Calculated properties

| Crystal | Symmetry | Theory | Remark | Alloy formation enthalpy from the P4/mmm parent compounds AgSbTe2 and AgSbSe2 [meV/atom] |
|---|---|---|---|---|
| Ag2Sb2Te3Se | I4/mmm | SevenNet-l3i5 (machine-learned potential) | doubtful: the cell and its end members may not have kept one structure | 3.129 |
| AgSbTeSe | I-4m2 | DFT-LDA | doubtful: it includes the strain energy of another functional's geometry | 20.45 |